| Formula | Symmetry | System | Method | Remark | Result |
|---|---|---|---|---|---|
| rhombohedral BaSrBiAt (11-20) | R3m | 5.0 Å film | HSE06 hybrid DFT | - | surface formation energy 0.40 J m-2 |
| hexagonal Ni2SnSb (11-20) | P-6m2 | 5.9 Å film | PBEsol+DMFT | - | largest lasting magnetic moment of any d shell in the paramagnetic regime 0.059 Bohr magnetons; largest equal-time local magnetic moment of any d shell 0.969 Bohr magnetons; quasiparticle mass enhancement 1.207 |
| Hf6Sn2Ge | P-62m | (10-10) surface, 13.1 Å film | HSE06 hybrid DFT | - | density of states N(E) averaged over approximately EF ± 0.2 eV 0.465 states/eV per atom |
| WNi7 | P-6m2 | neutral W-on-Ni antisite (site 3 of 3), 24-atom cell | HSE06 hybrid DFT | doubtful: the average over energy may be far from the value at the Fermi level itself, and can even change the other way | density of states N(E) averaged over approximately EF ± 0.4 eV 0.602 states/eV per atom |
| hexagonal V4Ni3 | P6/mmm | - | DFT-LDA | - | density of states N(E) averaged over approximately EF ± 0.4 eV 1.139 states/eV per atom |
| VZn3Ga3 | R-3m | - | GAM | - | density of states N(E) averaged over approximately EF ± 0.4 eV 0.315 states/eV per atom |
| monoclinic PtSe2Br2 | C2/m | freestanding sheet, 3 layers | HLE17 | - | theoretical minimum direct band gap 0.900 eV |
| monoclinic Ti2CrN3 | C2/m | Bi replacing Ti (Bi_Ti) (site 2 of 3), 25% Bi | PBEsol+DMFT | - | largest lasting magnetic moment of any d shell in the paramagnetic regime 2.852 Bohr magnetons; largest equal-time local magnetic moment of any d shell 3.111 Bohr magnetons |